Calculated properties

Calculations on a (100) slab of Li<sub>3</sub>HTeO<sub>5</sub> [No. 2] with r2SCAN meta-GGA yield an ionization energy of 6.87 eV.
With r2SCAN meta-GGA, we obtain for the (100) surface of θ-Al2O3 [C2/m] an ionization energy of 7.11 eV.
Calculations on a (10-11) slab of HgCs<sub>2</sub>P [No. 166] with r²SCAN+rVV10 yield an ionization energy of 2.29 eV.
Calculations on a (103) slab of Au<sub>2</sub>BaO<sub>2</sub> [No. 141] with r2SCAN meta-GGA yield an ionization energy of 4.43 eV.
Calculations on a (010) slab of TiMnO<sub>4</sub> [No. 31] with r²SCAN+U yield an ionization energy of 7.78 eV.
With r²SCAN+rVV10, we obtain for a (010) slab of ZrMg<sub>2</sub>Se<sub>4</sub> [No. 65] an ionization energy of 6.06 eV.
With r2SCAN meta-GGA, we obtain for the (001) surface of Al2SiO5 [C2/m] an ionization energy of 7.75 eV.
With r2SCAN meta-GGA, we obtain for a (111) slab of BaHg<sub>2</sub>As<sub>2</sub>O<sub>8</sub> [No. 12] an ionization energy of 7.22 eV.
With r2SCAN meta-GGA, we obtain for a (0001) slab of Zr<sub>2</sub>LiN<sub>3</sub> [No. 164] an ionization energy of 3.55 eV.
Calculations on a (130) slab of CdNdFrPo<sub>2</sub>Te [No. 63] with r²SCAN+rVV10 (remark: 4f levels left out) yield an ionization energy of 4.69 eV.